DFT results

Crystal & Case & Theory & Remark & Step in electrostatic potential with 10×10¹³ free holes per cm² [mV] & Step in electrostatic potential with 3×10¹³ free holes per cm² [mV] & Step in electrostatic potential with 1×10¹³ free holes per cm² [mV] & Potential step at zero carrier density [mV] & Potential step ΔV at 1×10¹³ cm⁻² electron doping [mV] & Potential step ΔV at 3×10¹³ cm⁻² electron doping [mV] \\
\hline
CuInP2S6-type monolayer of CuBiP2S6 in its polar form & the polar form is taken with its dipole pointing up, doped by two symmetric gates, carriers at 300 K, atoms held fixed, steps are vacuum above minus below, each extrapolated to the plane midway between the outermost atoms & r²SCAN+rVV10 & not checked against measurements & 347.2 & 308.4 & 291.4 & 281.0 & 285.3 & 293.4 \\